Simulation summary

At the HSE03 level, Ge2BiSbS5 [Cm, monoclinic] (remark: doubtful: it includes the strain energy of another functional's geometry) shows a ΔE_mix vs. Cm Ge2Sb2S5 and Cm Ge2Bi2S5 of -0.055 meV atom⁻¹.